DFT results

ωB97M-V/SMD//B3LYP-D4 gives the second TS in aqueous-phase acid hydrolysis of the Si-N linkage of the Si(OH)3-NHSiH3 silicon nitride cluster by H3O⁺ (2 further explicit waters, etchant at 1 mol/L, associative path; at this point: Si-N breaks and H transfer) a WBI(Si–N_leaving) of 0.23, a charge of the central Si in Knizia's intrinsic atomic orbital scheme of 1.90 e and a leaving N atom charge (IAO) of -0.97 e.
ωB97M-V/SMD//B3LYP-D4 predicts that the third intermediate in the aqueous cleavage of the Si-N bond of Si(CH3)(NH2)2-NHSiH3 (a cluster model of SiCN) by two HF (3 further explicit waters, etchant at 1 mol/L, its parts already together, associative path; at this point: adduct) has a WBI(Si–N_leaving) of 0.61, a charge of the central Si in Knizia's intrinsic atomic orbital scheme of 1.72 e and a leaving N atom charge (IAO) of -1.16 e.
ωB97M-V/SMD//B3LYP-D4 predicts that the fourth transition state in the aqueous cleavage of the Si-N bond of Si(CH3)(NH2)2-NHSiH3 (a cluster model of SiCN) by HF with H3PO4 (3 further explicit waters, etchant at 1 mol/L, its parts already together, associative path; at this point: Si-N breaks) has a WBI(Si–N_leaving) of 0.14, a charge of the central Si in Knizia's intrinsic atomic orbital scheme of 1.74 e and a leaving N atom charge (IAO) of -0.99 e.
ωB97M-V/SMD//B3LYP-D4 gives the first transition state in the aqueous cleavage of the Si-N bond of Si(OH)2F-NHSiH3 (a cluster model of silicon nitride) by H2PO4⁻ (3 further explicit waters, etchant at 1 mol/L, associative path; at this point: Si-O forms) a WBI(Si–N_leaving) of 0.78, a charge of the central Si in Knizia's intrinsic atomic orbital scheme of 1.90 e, a leaving N atom charge (IAO) of -1.20 e and a WBI(Si–O, forming) of 0.20.